DFT results

Task: estimate the PW91 result for wurtzite GaP in P63mc (+2.4% uniaxial strain along [11-20]).
Answer: direction-averaged hole mass mh (harmonic mean) 0.257 mₑ
In experiments on unstrained GaP (sphalerite, F-43m), the hole mass is 0.67 m_e.